Relaxed structures from a DFT study of an ordered monolayer of the alkyne C8H6 (R-C≡CH → RCC* + ½ H2, R = phenyl) on bare TiN(100)

They can include metastable forms, forms that only their symmetry keeps from distorting, and reference structures, such as a clean host or a free molecule. Many lattices were held, and may come from another functional. Learned potentials proposed many of the starting structures, and made any amorphous part.

A slab (16 C, 10 H, 20 N and 20 Ti atoms), relaxed in rev-vdW-DF2 with the first 20 atoms held:
66
Lattice="0 10.77 0 -4.1423 -0.8285 0 0 0 30" pbc="T T F"
Ti -2.071 -0.414 1
N 0 0 1
N -2.485 1.657 1
Ti -0.414 2.071 1
Ti -2.9 3.728 1
N -0.828 4.142 1
N -3.314 5.799 1
Ti -1.243 6.213 1
Ti -3.728 7.87 1
N -1.657 8.285 1
N -2.071 -0.414 3.112
Ti 0 0 3.112
Ti -2.485 1.657 3.112
N -0.414 2.071 3.112
N -2.9 3.728 3.112
Ti -0.828 4.142 3.112
Ti -3.314 5.799 3.112
N -1.243 6.214 3.112
N -3.728 7.87 3.112
Ti -1.657 8.285 3.112
N -2.487 1.661 5.248
Ti -0.41 2.042 5.239
Ti -2.904 3.76 5.225
N -0.828 4.14 5.248
N -3.314 5.808 5.25
Ti -1.243 6.22 5.235
Ti -3.727 7.873 5.242
Ti -2.071 10.353 5.232
N -1.656 8.287 5.255
N -0.001 10.765 5.251
Ti -2.486 1.65 7.249
N -2.089 -0.409 7.322
N -2.893 3.711 7.314
Ti -0.831 4.155 7.253
N -1.243 6.221 7.333
N -3.72 7.857 7.331
Ti -1.654 8.291 7.268
N -0.417 2.082 7.377
Ti 0 0.013 7.497
Ti -3.309 5.809 7.494
C -3.276 5.473 9.538
C -0.171 10.492 9.541
H -2.48 2.241 10.274
C -3.279 4.753 10.547
C -0.49 9.953 10.611
H -1.725 7.579 10.732
C -2.865 2.464 11.274
C -3.293 3.776 11.578
C -1.538 8.032 11.708
C -0.89 9.283 11.796
H -2.61 0.451 11.96
C -2.922 1.459 12.231
H -2.449 6.409 12.771
C -3.762 4.046 12.879
C -1.943 7.372 12.863
H -0.175 0.044 13.141
H -4.117 5.048 13.12
C -0.669 9.845 13.071
C -3.379 1.745 13.521
C -3.8 3.038 13.839
C -1.711 7.932 14.122
C -1.076 9.173 14.22
H -3.407 0.957 14.278
H -0.03 4.093 14.841
H -2.04 7.407 15.023
H -0.89 9.621 15.2

A slab (16 C, 10 H, 20 N and 20 Ti atoms), relaxed in rev-vdW-DF2 with the first 20 atoms held:
66
Lattice="5.7992 3.3138 0 -3.3138 5.7992 0 0 0 30" pbc="T T F"
N 0 0 1
Ti -0.414 2.071 1
N 1.657 2.485 1
Ti 3.728 2.9 1
N -0.828 4.142 1
Ti 1.243 4.556 1
N 3.314 4.971 1
Ti -1.243 6.213 1
N 0.828 6.628 1
Ti 2.9 7.042 1
Ti 0 0 3.112
N -0.414 2.071 3.112
Ti 1.657 2.485 3.112
N 3.728 2.9 3.112
Ti -0.828 4.142 3.112
N 1.243 4.557 3.112
Ti 3.314 4.971 3.112
N -1.243 6.213 3.112
Ti 0.828 6.628 3.112
N 2.9 7.042 3.112
Ti -0.381 2.1 5.232
Ti 3.693 2.902 5.232
N -0.832 4.145 5.25
Ti 1.212 4.535 5.239
Ti -1.239 6.211 5.228
Ti 2.927 7.039 5.23
N 1.66 2.483 5.258
N 5.79 3.316 5.253
N 3.314 4.972 5.257
N 0.836 6.628 5.256
Ti -3.304 5.792 7.246
N -0.411 2.056 7.342
N 3.754 2.915 7.33
Ti 3.317 4.977 7.258
N -1.245 6.197 7.306
Ti 0.812 6.637 7.263
N 2.872 7.042 7.342
N 1.247 4.566 7.377
Ti 1.662 2.494 7.5
Ti -0.839 4.146 7.5
C 2.044 2.216 9.522
C -1.014 3.962 9.546
C 2.51 1.823 10.601
C -1.063 3.462 10.677
H 1.254 5.929 10.868
H 5.07 4.162 11.019
C 0.838 6.263 11.823
C -0.265 7.149 11.826
C -1.028 2.795 11.927
C 4.96 4.707 11.96
H 2.227 5.114 12.998
C 1.379 5.802 13.019
C 2.502 1.748 13.066
H 1.651 2.433 13.076
C -1.155 3.495 13.145
H -1.306 4.576 13.124
C 5.024 4.032 13.175
H 1.863 8.75 13.184
C 0.831 6.209 14.241
C -0.266 7.076 14.258
C -1.085 2.81 14.356
C 4.898 4.737 14.377
H 2.611 1.596 15.208
H 1.261 5.843 15.177
H -1.182 3.366 15.293
H 4.949 4.202 15.328

A slab (16 C, 10 H, 20 N and 20 Ti atoms), relaxed in rev-vdW-DF2 with the first 20 atoms held:
66
Lattice="0 10.77 0 -4.1423 -0.8285 0 0 0 30" pbc="T T F"
Ti -2.071 -0.414 1
N 0 0 1
N -2.485 1.657 1
Ti -0.414 2.071 1
Ti -2.9 3.728 1
N -0.828 4.142 1
N -3.314 5.799 1
Ti -1.243 6.213 1
Ti -3.728 7.87 1
N -1.657 8.285 1
N -2.071 -0.414 3.112
Ti 0 0 3.112
Ti -2.485 1.657 3.112
N -0.414 2.071 3.112
N -2.9 3.728 3.112
Ti -0.828 4.142 3.112
Ti -3.314 5.799 3.112
N -1.243 6.214 3.112
N -3.728 7.87 3.112
Ti -1.657 8.285 3.112
N -2.486 1.661 5.249
Ti -0.409 2.042 5.24
Ti -2.902 3.76 5.228
N -0.827 4.14 5.248
Ti -1.245 6.219 5.236
Ti -3.728 7.873 5.244
Ti -2.071 10.353 5.232
N -3.316 5.807 5.251
N -1.657 8.286 5.255
N -0.001 10.765 5.251
Ti -2.483 1.65 7.25
N -2.085 -0.41 7.323
N -2.888 3.712 7.319
Ti -0.827 4.159 7.253
N -1.258 6.218 7.326
N -3.722 7.858 7.337
Ti -1.657 8.288 7.268
N -0.413 2.083 7.373
Ti 0 0.011 7.501
Ti -3.308 5.804 7.495
C -3.465 5.446 9.535
C -0.148 10.55 9.548
H -0.708 3.182 10.116
C -3.788 4.76 10.516
C -0.438 10.087 10.661
H -1.736 7.773 10.983
C -0.632 3.452 11.174
C -0.073 4.7 11.537
H -1.533 1.617 11.831
C -1.478 8.266 11.923
C -0.796 9.504 11.903
C -1.088 2.565 12.141
C -4.109 4.182 12.907
H -4.048 -0.542 13.117
H -2.349 6.725 13.131
C -1.819 7.678 13.135
C -0.47 10.123 13.128
H -3.674 5.137 13.202
C -0.983 2.894 13.496
C -0.418 4.115 13.872
H -1.354 2.198 14.253
C -1.5 8.303 14.345
C -0.829 9.528 14.334
H -0.33 4.377 14.93
H -1.783 7.835 15.291
H -0.562 10.017 15.275

A slab (8 C, 5 H, 12 N and 12 Ti atoms), relaxed in rev-vdW-DF2 with the first 12 atoms held:
37
Lattice="-3.3138 5.7992 0 -4.1423 -0.8285 0 0 0 30" pbc="T T F"
Ti -2.071 -0.414 1
N 0 0 1
Ti -4.557 1.243 1
N -2.485 1.657 1
N -4.971 3.314 1
Ti -2.9 3.728 1
N -2.071 -0.414 3.112
Ti 0 0 3.112
N -4.557 1.243 3.112
Ti -2.485 1.657 3.112
Ti -4.971 3.314 3.112
N -2.9 3.728 3.112
Ti -2.078 -0.383 5.25
Ti -4.556 1.241 5.236
Ti -2.893 3.693 5.23
N -2.485 1.654 5.257
N -4.972 3.32 5.252
N -3.313 5.792 5.255
Ti -0.003 0.002 7.266
N -4.56 1.233 7.333
Ti -4.967 3.304 7.26
N -2.901 3.752 7.306
N -5.383 5.374 7.401
Ti -2.48 1.643 7.482
C -2.65 2.067 9.52
H -6.679 4.623 10.039
C -2.99 2.857 10.414
C -3.188 5.242 10.897
H -4.347 0.69 11.311
C -3.442 3.9 11.264
C -0.398 0.495 11.64
C -4.2 3.651 12.428
H -4.41 2.619 12.717
C -1.162 0.233 12.78
C -4.705 4.711 13.177
H -1.593 1.06 13.352
H -5.315 4.504 14.06

A slab (8 C, 5 H, 12 N and 12 Ti atoms), relaxed in rev-vdW-DF2 with the first 12 atoms held:
37
Lattice="-3.3138 5.7992 0 -4.1423 -0.8285 0 0 0 30" pbc="T T F"
Ti -2.071 -0.414 1
N 0 0 1
Ti -4.557 1.243 1
N -2.485 1.657 1
N -4.971 3.314 1
Ti -2.9 3.728 1
N -2.071 -0.414 3.112
Ti 0 0 3.112
N -4.557 1.243 3.112
Ti -2.485 1.657 3.112
Ti -4.971 3.314 3.112
N -2.9 3.728 3.112
Ti -4.561 1.281 5.235
Ti -2.901 3.727 5.233
Ti -5.377 5.35 5.246
N -4.143 -0.821 5.254
N -2.481 1.65 5.254
N -4.973 3.315 5.256
N -4.543 1.223 7.33
Ti -2.482 1.668 7.264
N -2.918 3.731 7.323
Ti -3.311 5.792 7.258
N -2.068 -0.405 7.393
Ti -4.968 3.323 7.493
C -5.168 2.944 9.533
H -0.976 0.442 10.489
C -5.522 2.246 10.495
C -1.544 0.791 11.357
C -1.806 2.171 11.505
H -5.122 4.61 12.141
C -2.003 -0.125 12.298
C -2.533 2.603 12.635
H -2.76 3.666 12.745
C -2.72 0.317 13.414
C -2.981 1.681 13.577
H -3.097 -0.404 14.145
H -3.56 2.026 14.437

A slab (8 C, 5 H, 12 N and 12 Ti atoms), relaxed in rev-vdW-DF2 with the first 12 atoms held:
37
Lattice="-3.3138 5.7992 0 -4.1423 -0.8285 0 0 0 30" pbc="T T F"
Ti -2.071 -0.414 1
N 0 0 1
Ti -4.557 1.243 1
N -2.485 1.657 1
N -4.971 3.314 1
Ti -2.9 3.728 1
N -2.071 -0.414 3.112
Ti 0 0 3.112
N -4.557 1.243 3.112
Ti -2.485 1.657 3.112
Ti -4.971 3.314 3.112
N -2.9 3.728 3.112
Ti -2.078 -0.377 5.247
Ti -4.557 1.242 5.234
Ti -2.892 3.688 5.232
N -2.485 1.655 5.255
N -4.973 3.321 5.252
N -3.313 5.792 5.255
Ti -4.144 -0.825 7.261
N -4.559 1.236 7.33
Ti -4.969 3.304 7.258
N -2.904 3.75 7.322
N -5.382 5.375 7.396
Ti -2.483 1.646 7.492
C -2.604 1.996 9.537
H -4.568 4.704 10.324
C -2.834 2.7 10.531
C -4.067 4.663 11.297
C -3.137 3.63 11.559
H -1.769 0.604 12.027
C -1.046 -0.18 12.263
C -2.512 3.589 12.823
H -1.768 2.816 13.025
C -3.739 5.561 13.514
C -2.817 4.546 13.788
H -0.658 0.511 14.275
H -6.456 3.683 14.757

A slab (16 C, 10 H, 28 N and 28 Ti atoms), relaxed in rev-vdW-DF2 with the first 28 atoms held:
82
Lattice="-5.7992 7.4561 0 -5.7992 -3.3138 0 0 0 30" pbc="T T F"
Ti -6.214 -1.243 1
N -4.142 -0.829 1
Ti -2.071 -0.414 1
N 0 0 1
N -6.628 0.828 1
Ti -4.557 1.243 1
N -2.485 1.657 1
N -9.113 2.485 1
Ti -7.042 2.9 1
N -4.971 3.314 1
Ti -2.9 3.728 1
Ti -9.527 4.556 1
N -7.456 4.971 1
Ti -5.385 5.385 1
N -6.214 -1.243 3.112
Ti -4.142 -0.829 3.112
N -2.071 -0.414 3.112
Ti 0 0 3.112
Ti -6.628 0.828 3.112
N -4.557 1.243 3.112
Ti -2.485 1.657 3.112
Ti -9.113 2.485 3.112
N -7.042 2.9 3.112
Ti -4.971 3.314 3.112
N -2.9 3.728 3.112
N -9.527 4.557 3.112
Ti -7.456 4.971 3.112
N -5.385 5.385 3.112
N -5.795 -3.31 5.25
Ti -6.217 -1.224 5.225
Ti -2.073 -0.432 5.236
Ti -8.673 0.418 5.24
Ti -4.58 1.242 5.221
Ti -7.042 2.899 5.232
Ti -9.5 4.561 5.238
Ti -5.416 5.377 5.217
N -4.144 -0.828 5.255
N -6.63 0.831 5.256
N -2.488 1.653 5.252
N -9.12 2.483 5.254
N -4.964 3.317 5.253
N -7.458 4.967 5.256
Ti -5.801 7.444 7.243
N -6.217 -1.262 7.343
Ti -4.154 -0.816 7.268
N -4.527 1.259 7.281
Ti -2.479 1.658 7.266
Ti -9.104 2.48 7.261
N -7.047 2.884 7.324
Ti -4.986 3.319 7.261
N -5.359 5.4 7.293
N -2.079 -0.409 7.374
N -2.906 3.729 7.402
N -9.538 4.554 7.396
Ti -6.639 0.827 7.463
Ti -7.479 4.976 7.467
C -6.033 0.775 9.492
C -6.949 4.836 9.494
H -2.919 2.232 9.889
C -5.049 0.642 10.237
H -9.785 3.082 10.174
C -6.052 4.728 10.343
C -2.718 1.352 10.517
H -6.446 -1.468 10.757
C -3.785 0.488 10.867
C -9.65 2.297 10.928
C -1.443 1.154 11.044
C -4.898 4.687 11.167
H -7.663 2.933 11.41
C -8.461 2.228 11.648
C -3.531 -0.554 11.786
C -1.208 0.112 11.944
H -4.345 -1.229 12.063
C -4.722 3.718 12.178
C -2.257 -0.735 12.316
H -0.206 -0.05 12.349
H -5.512 2.986 12.358
C -8.3 1.255 12.64
C -3.535 3.667 12.905
H -7.872 5.897 13.009
H -7.359 1.187 13.192
H -3.404 2.894 13.667

A slab (16 C, 10 H, 28 N and 28 Ti atoms), relaxed in rev-vdW-DF2 with the first 28 atoms held:
82
Lattice="-5.7992 7.4561 0 -5.7992 -3.3138 0 0 0 30" pbc="T T F"
Ti -6.214 -1.243 1
N -4.142 -0.829 1
Ti -2.071 -0.414 1
N 0 0 1
N -6.628 0.828 1
Ti -4.557 1.243 1
N -2.485 1.657 1
N -9.113 2.485 1
Ti -7.042 2.9 1
N -4.971 3.314 1
Ti -2.9 3.728 1
Ti -9.527 4.556 1
N -7.456 4.971 1
Ti -5.385 5.385 1
N -6.214 -1.243 3.112
Ti -4.142 -0.829 3.112
N -2.071 -0.414 3.112
Ti 0 0 3.112
Ti -6.628 0.828 3.112
N -4.557 1.243 3.112
Ti -2.485 1.657 3.112
Ti -9.113 2.485 3.112
N -7.042 2.9 3.112
Ti -4.971 3.314 3.112
N -2.9 3.728 3.112
N -9.527 4.557 3.112
Ti -7.456 4.971 3.112
N -5.385 5.385 3.112
Ti -6.242 -1.246 5.223
Ti -2.074 -0.396 5.228
Ti -4.526 1.252 5.236
Ti -7.073 2.889 5.221
Ti -2.9 3.729 5.235
Ti -9.528 4.538 5.23
Ti -5.358 5.386 5.236
N -4.147 -0.832 5.251
N -0.001 -0.001 5.25
N -6.62 0.83 5.251
N -2.488 1.661 5.255
N -9.115 2.482 5.256
N -4.978 3.311 5.254
N -7.453 4.974 5.251
N -6.185 -1.239 7.299
Ti -4.139 -0.82 7.252
Ti -0.008 0.006 7.255
Ti -6.639 0.826 7.256
N -7.017 2.9 7.3
Ti -4.964 3.315 7.261
N -2.906 3.732 7.337
Ti -7.461 4.954 7.251
N -2.073 -0.431 7.363
N -4.565 1.241 7.393
N -9.54 4.573 7.352
N -5.395 5.38 7.389
Ti -2.497 1.645 7.474
Ti -9.131 2.487 7.481
C -2.047 1.786 9.517
C -8.699 2.682 9.52
H -4.458 -1.873 10.005
H -5.316 2.524 9.995
C -7.017 -1.227 10.388
C -7.901 3.016 10.408
C -4.611 -1.162 10.826
C -5.503 3.184 10.852
H -2.504 -0.898 11.192
C -5.931 -0.806 11.2
C -6.837 3.452 11.241
H -3.416 3.499 11.225
C -3.517 -0.645 11.514
C -4.432 3.706 11.568
C -6.111 0.038 12.316
C -7.057 4.214 12.409
C -3.712 0.204 12.607
H -7.124 0.325 12.608
H -8.082 4.421 12.722
C -4.666 4.487 12.704
C -5.009 0.53 13.012
H -2.849 0.625 13.13
C -5.977 4.722 13.129
H -3.825 4.915 13.255
H -5.165 1.205 13.857
H -6.162 5.324 14.022

A slab (16 C, 10 H, 28 N and 28 Ti atoms), relaxed in rev-vdW-DF2 with the first 28 atoms held:
82
Lattice="-5.7992 7.4561 0 -5.7992 -3.3138 0 0 0 30" pbc="T T F"
Ti -6.214 -1.243 1
N -4.142 -0.829 1
Ti -2.071 -0.414 1
N 0 0 1
N -6.628 0.828 1
Ti -4.557 1.243 1
N -2.485 1.657 1
N -9.113 2.485 1
Ti -7.042 2.9 1
N -4.971 3.314 1
Ti -2.9 3.728 1
Ti -9.527 4.556 1
N -7.456 4.971 1
Ti -5.385 5.385 1
N -6.214 -1.243 3.112
Ti -4.142 -0.829 3.112
N -2.071 -0.414 3.112
Ti 0 0 3.112
Ti -6.628 0.828 3.112
N -4.557 1.243 3.112
Ti -2.485 1.657 3.112
Ti -9.113 2.485 3.112
N -7.042 2.9 3.112
Ti -4.971 3.314 3.112
N -2.9 3.728 3.112
N -9.527 4.557 3.112
Ti -7.456 4.971 3.112
N -5.385 5.385 3.112
Ti -6.216 -1.242 5.236
Ti -2.059 -0.43 5.228
Ti -8.663 0.425 5.233
Ti -4.593 1.228 5.224
N -2.495 1.653 5.246
Ti -7.038 2.904 5.234
N -4.96 3.314 5.247
Ti -9.526 4.556 5.249
Ti -5.404 5.386 5.22
N -5.797 -3.313 5.269
N -4.144 -0.833 5.256
N -6.629 0.829 5.254
N -9.113 2.486 5.253
N -7.459 4.969 5.268
Ti -2.486 1.66 7.237
Ti -4.975 3.303 7.248
N -5.323 5.346 7.249
Ti -4.16 -0.842 7.265
N -2.125 -0.377 7.277
N -4.538 1.241 7.321
Ti -9.094 2.502 7.259
N -7.041 2.93 7.343
N -6.227 -1.258 7.391
N -2.902 3.726 7.388
N -9.523 4.553 7.401
Ti -7.448 5.008 7.439
Ti -5.83 7.412 7.373
Ti -6.634 0.82 7.467
C -6.738 5.962 9.261
C -6.331 1.175 9.532
C -5.967 6.777 9.819
H -3.302 2.664 10.205
H -5.839 -1.361 10.541
C -5.747 1.656 10.515
C -10.726 4.123 10.542
H -9.545 2.306 10.695
C -4.967 -1.953 10.834
C -9.581 3.379 10.911
C -3.642 2.668 11.247
C -3.894 -1.343 11.482
C -4.933 2.181 11.557
C -8.515 4.002 11.555
H -3.932 -0.273 11.697
H -7.626 3.421 11.81
C -8.568 5.367 11.846
H -7.608 0.2 11.965
C -2.799 3.147 12.244
H -7.721 5.857 12.331
C -5.349 2.208 12.905
H -6.343 1.837 13.166
C -3.225 3.162 13.576
C -4.502 2.695 13.898
H -8.364 0.225 14.36
H -4.842 2.707 14.936
